{"compound": "YHf2N3", "space_group": "C2/m, no. 12", "method": "r²SCAN", "formation energy [eV atom⁻¹]": -1.93}